Formula & Symmetry & Theory & Resistivity–mean free path product along the worst axis [×10⁻¹⁶ Ω m²] \\
\hline
HoMn$_2$Si$_2$ & I4/mmm & r2SCAN & 19.7 \\